Crystal	Symmetry	experiment	Theory	Remark	Result
Cl6 In1 Pb1 Sc1	P312	-	HSE	-	calculated direct gap Eg,dir 4.429 eV
MgCaPt2Al2	P-3m1	-	GGA-PBEsol	-	cell volume per atom 18.5 Å3/atom
F6 In1 Ta1	R3̄m	-	r²SCAN	-	formation enthalpy -3.12 eV per atom
Sc3YO6	R-3	-	GGA-PBEsol	-	cell volume per atom 12.5 Å3/atom
Ag4 F3 H1	Pm3̄m	-	MN15-L	-	effective mass of electrons 0.49 m_e
Ag1 Te1 Tl1	Cmcm	Ag1 Te1 Tl1 (Pnma): formation enthalpy = -62.8 kJ/mol (298 K, EMF)	PET-OMat-S (machine-learned potential)	doubtful: it relaxed to a cell whose proportions differ from the given one's by over 8%	formation enthalpy -0.22 eV per atom
MoCu2	R-3m	-	PET-MAD-S 1.6 (machine-learned potential)	-	cell volume per atom 13.1 Å3/atom
Br1 Cl5 Ge1 K1 Tl1	Imm2	-	rev-vdW-DF2	-	bulk elastic modulus 19 GPa